DFT results

reaction of CuI with HCOOH to form Cu(HCOO) and HI in the gas phase by collision-limit rate theory on PW6B95-D3(BJ)//ωB97X-D3(BJ) (remark: the same calculation in ωB97M-V missed its lab check on rates; no saddle was found, and the real rate may be far lower) => log10 of an upper bound on the rate constant in cm³ molecule⁻¹ s⁻¹ (100 °C, high-pressure limit) -22.3, log10 of an upper bound on the rate constant in cm³ molecule⁻¹ s⁻¹ (200 °C, high-pressure limit) -19.6, log10 of an upper bound on the rate constant in cm³ molecule⁻¹ s⁻¹ (300 °C, high-pressure limit) -17.9, log10 of an upper bound on the rate constant in cm³ molecule⁻¹ s⁻¹ (400 °C, high-pressure limit) -16.6
vapor-phase ligand metathesis of Al(CH3)2Cl with BH3 giving AlH(CH3)Cl and BH2CH3 by collision-limit rate theory on PW6B95-D3(BJ)//ωB97X-D3(BJ) (remark: not checked against measurements; no saddle was found, and the real rate may be far lower; the pair may be trapped as a complex) => log10 of an upper bound on the rate constant in cm³ molecule⁻¹ s⁻¹ (100 °C, high-pressure limit) -9.2, log10 of an upper bound on the rate constant in cm³ molecule⁻¹ s⁻¹ (200 °C, high-pressure limit) -9.2, log10 of an upper bound on the rate constant in cm³ molecule⁻¹ s⁻¹ (300 °C, high-pressure limit) -9.1, log10 of an upper bound on the rate constant in cm³ molecule⁻¹ s⁻¹ (400 °C, high-pressure limit) -9.1
reaction of WOF4 with HCOOH to form WO(HCOO)F3 and HF in the gas phase by collision-limit rate theory on PBE0-D3(BJ)//ωB97X-D3(BJ) (remark: the same calculation in ωB97M-V missed its lab check on rates; no saddle was found, and the real rate may be far lower) => log10 of an upper bound on the rate constant in cm³ molecule⁻¹ s⁻¹ (100 °C, high-pressure limit) -13.3, log10 of an upper bound on the rate constant in cm³ molecule⁻¹ s⁻¹ (200 °C, high-pressure limit) -12.7, log10 of an upper bound on the rate constant in cm³ molecule⁻¹ s⁻¹ (300 °C, high-pressure limit) -12.2, log10 of an upper bound on the rate constant in cm³ molecule⁻¹ s⁻¹ (400 °C, high-pressure limit) -11.9
vapor-phase ligand metathesis of MoBr4 with AlCl3 giving MoBr3Cl and AlBrCl2 by collision-limit rate theory on PBE0-D3(BJ)//ωB97X-D3(BJ) (remark: not checked against measurements; no saddle was found, and the real rate may be far lower) => log10 of an upper bound on the rate constant in cm³ molecule⁻¹ s⁻¹ (100 °C, high-pressure limit) -9.9, log10 of an upper bound on the rate constant in cm³ molecule⁻¹ s⁻¹ (200 °C, high-pressure limit) -9.8, log10 of an upper bound on the rate constant in cm³ molecule⁻¹ s⁻¹ (300 °C, high-pressure limit) -9.7, log10 of an upper bound on the rate constant in cm³ molecule⁻¹ s⁻¹ (400 °C, high-pressure limit) -9.6
vapor-phase ligand metathesis of AlF3 with TiCl4 giving AlClF2 and TiCl3F by collision-limit rate theory on PBE0-D3(BJ)//ωB97X-D3(BJ) (remark: not checked against measurements; no saddle was found, and the real rate may be far lower) => log10 of an upper bound on the rate constant in cm³ molecule⁻¹ s⁻¹ (100 °C, high-pressure limit) -9.6, log10 of an upper bound on the rate constant in cm³ molecule⁻¹ s⁻¹ (200 °C, high-pressure limit) -9.5, log10 of an upper bound on the rate constant in cm³ molecule⁻¹ s⁻¹ (300 °C, high-pressure limit) -9.5, log10 of an upper bound on the rate constant in cm³ molecule⁻¹ s⁻¹ (400 °C, high-pressure limit) -9.4
SiH(CH3)2 + HBr abstraction channel of the gas-phase Br + SiH2(CH3)2 reaction by collision-limit rate theory on CCSD(T)//ωB97X-D3(BJ) (remark: this method's rates of abstraction were about tenfold off measurements; no saddle was found, and the real rate may be far lower) => log10 of an upper bound on the rate constant in cm³ molecule⁻¹ s⁻¹ (100 °C, high-pressure limit) -11.3, log10 of an upper bound on the rate constant in cm³ molecule⁻¹ s⁻¹ (200 °C, high-pressure limit) -10.5, log10 of an upper bound on the rate constant in cm³ molecule⁻¹ s⁻¹ (300 °C, high-pressure limit) -10.0, log10 of an upper bound on the rate constant in cm³ molecule⁻¹ s⁻¹ (400 °C, high-pressure limit) -9.8
vapor-phase ligand metathesis of YCl3 with AlH3 giving YHCl2 and AlH2Cl by collision-limit rate theory on ωB97M-V//ωB97X-D3(BJ) (remark: not checked against measurements; no saddle was found, and the real rate may be far lower; the pair may be trapped as a complex) => log10 of an upper bound on the rate constant in cm³ molecule⁻¹ s⁻¹ (100 °C, high-pressure limit) -17.1, log10 of an upper bound on the rate constant in cm³ molecule⁻¹ s⁻¹ (200 °C, high-pressure limit) -15.1, log10 of an upper bound on the rate constant in cm³ molecule⁻¹ s⁻¹ (300 °C, high-pressure limit) -13.8, log10 of an upper bound on the rate constant in cm³ molecule⁻¹ s⁻¹ (400 °C, high-pressure limit) -12.8
vapor-phase ligand metathesis of HfI4 with AlH(CH3)2 giving HfHI3 and Al(CH3)2I by collision-limit rate theory on PBE0-D3(BJ)//ωB97X-D3(BJ) (remark: not checked against measurements; no saddle was found, and the real rate may be far lower) => log10 of an upper bound on the rate constant in cm³ molecule⁻¹ s⁻¹ (100 °C, high-pressure limit) -12.7, log10 of an upper bound on the rate constant in cm³ molecule⁻¹ s⁻¹ (200 °C, high-pressure limit) -11.7, log10 of an upper bound on the rate constant in cm³ molecule⁻¹ s⁻¹ (300 °C, high-pressure limit) -11.0, log10 of an upper bound on the rate constant in cm³ molecule⁻¹ s⁻¹ (400 °C, high-pressure limit) -10.6
formation of NiH(tmeda)Cl and AlH2Cl from Ni(tmeda)Cl2 and AlH3 by gas-phase ligand exchange, tmeda: tetramethylethylenediamine by collision-limit rate theory on PBE0-D3(BJ)//ωB97X-D3(BJ) (remark: not checked against measurements; no saddle was found, and the real rate may be far lower; a ground state's spin is unsure; the pair may be trapped as a complex) => log10 of an upper bound on the rate constant in cm³ molecule⁻¹ s⁻¹ (100 °C, high-pressure limit) -9.6, log10 of an upper bound on the rate constant in cm³ molecule⁻¹ s⁻¹ (200 °C, high-pressure limit) -9.5, log10 of an upper bound on the rate constant in cm³ molecule⁻¹ s⁻¹ (300 °C, high-pressure limit) -9.4, log10 of an upper bound on the rate constant in cm³ molecule⁻¹ s⁻¹ (400 °C, high-pressure limit) -9.3
the gas-phase silylation ScCl3 + SiH2Cl2 → Sc(SiHCl2)Cl2 + HCl by collision-limit rate theory on ωB97M-V//ωB97X-D3(BJ) (remark: not checked against measurements; no saddle was found, and the real rate may be far lower; a second search found a slower path, over a saddle) => log10 of an upper bound on the rate constant in cm³ molecule⁻¹ s⁻¹ (100 °C, high-pressure limit) -30.9, log10 of an upper bound on the rate constant in cm³ molecule⁻¹ s⁻¹ (200 °C, high-pressure limit) -26.4, log10 of an upper bound on the rate constant in cm³ molecule⁻¹ s⁻¹ (300 °C, high-pressure limit) -23.5, log10 of an upper bound on the rate constant in cm³ molecule⁻¹ s⁻¹ (400 °C, high-pressure limit) -21.4
vapor-phase ligand metathesis of YCl3 with Si2H6 giving YHCl2 and SiH3SiH2Cl by collision-limit rate theory on r2SCAN-D4//ωB97X-D3(BJ) (remark: not checked against measurements; no saddle was found, and the real rate may be far lower) => log10 of an upper bound on the rate constant in cm³ molecule⁻¹ s⁻¹ (100 °C, high-pressure limit) -29.2, log10 of an upper bound on the rate constant in cm³ molecule⁻¹ s⁻¹ (200 °C, high-pressure limit) -24.7, log10 of an upper bound on the rate constant in cm³ molecule⁻¹ s⁻¹ (300 °C, high-pressure limit) -21.7, log10 of an upper bound on the rate constant in cm³ molecule⁻¹ s⁻¹ (400 °C, high-pressure limit) -19.6
vapor-phase ligand metathesis of ZrCl4 with AlI3 giving ZrCl3I and AlClI2 by collision-limit rate theory on PBE0-D3(BJ)//ωB97X-D3(BJ) (remark: not checked against measurements; no saddle was found, and the real rate may be far lower) => log10 of an upper bound on the rate constant in cm³ molecule⁻¹ s⁻¹ (100 °C, high-pressure limit) -9.9, log10 of an upper bound on the rate constant in cm³ molecule⁻¹ s⁻¹ (200 °C, high-pressure limit) -9.8, log10 of an upper bound on the rate constant in cm³ molecule⁻¹ s⁻¹ (300 °C, high-pressure limit) -9.8, log10 of an upper bound on the rate constant in cm³ molecule⁻¹ s⁻¹ (400 °C, high-pressure limit) -9.7
gas-phase oxidative addition Rh(MeCp) + SiH2Cl2 → RhH(SiHCl2)(MeCp) by collision theory for hard spheres 5 Å across (remark: not checked against measurements; no saddle was found, and the real rate may be far lower; needs a change of spin, so may be far slower; may be far slower at low pressure) => log10 of an upper bound on the rate constant in cm³ molecule⁻¹ s⁻¹ (100 °C, singlet path, high-pressure limit) -9.6, log10 of an upper bound on the rate constant in cm³ molecule⁻¹ s⁻¹ (200 °C, singlet path, high-pressure limit) -9.5, log10 of an upper bound on the rate constant in cm³ molecule⁻¹ s⁻¹ (300 °C, singlet path, high-pressure limit) -9.5, log10 of an upper bound on the rate constant in cm³ molecule⁻¹ s⁻¹ (400 °C, singlet path, high-pressure limit) -9.4
insertion RhCl(CO)2(g) + SiCl2(g) → Rh(SiCl3)(CO)2(g) by collision theory for hard spheres 5 Å across (remark: not checked against measurements; no saddle was found, and the real rate may be far lower; may be far slower at low pressure) => log10 of an upper bound on the rate constant in cm³ molecule⁻¹ s⁻¹ (100 °C, high-pressure limit) -9.6, log10 of an upper bound on the rate constant in cm³ molecule⁻¹ s⁻¹ (200 °C, high-pressure limit) -9.5, log10 of an upper bound on the rate constant in cm³ molecule⁻¹ s⁻¹ (300 °C, high-pressure limit) -9.5, log10 of an upper bound on the rate constant in cm³ molecule⁻¹ s⁻¹ (400 °C, high-pressure limit) -9.4
insertion ScCl3(g) + SiF2(g) → Sc(SiClF2)Cl2(g) by collision-limit rate theory on r2SCAN-D4//ωB97X-D3(BJ) (remark: the same calculation in ωB97M-V missed its lab check on rates; no saddle was found, and the real rate may be far lower; one step's saddle wasn't found in DFT; may be far slower at low pressure; the bond is only partly broken in the product) => log10 of an upper bound on the rate constant in cm³ molecule⁻¹ s⁻¹ (100 °C, high-pressure limit) -9.5, log10 of an upper bound on the rate constant in cm³ molecule⁻¹ s⁻¹ (200 °C, high-pressure limit) -9.4, log10 of an upper bound on the rate constant in cm³ molecule⁻¹ s⁻¹ (300 °C, high-pressure limit) -9.4, log10 of an upper bound on the rate constant in cm³ molecule⁻¹ s⁻¹ (400 °C, high-pressure limit) -9.4
gas-phase reaction MoO2Br2 + Si(O)(OSiH3)2 → MoO2(OSiBr(OSiH3)2)Br, second reactant: a molecular model of a silanone, which is an Si=O; surface modeled: silica by collision theory for hard spheres 5 Å across (remark: not checked against measurements; no saddle was found, and the real rate may be far lower) => log10 of an upper bound on the rate constant in cm³ molecule⁻¹ s⁻¹ (100 °C, high-pressure limit) -9.6, log10 of an upper bound on the rate constant in cm³ molecule⁻¹ s⁻¹ (200 °C, high-pressure limit) -9.6, log10 of an upper bound on the rate constant in cm³ molecule⁻¹ s⁻¹ (300 °C, high-pressure limit) -9.5, log10 of an upper bound on the rate constant in cm³ molecule⁻¹ s⁻¹ (400 °C, high-pressure limit) -9.5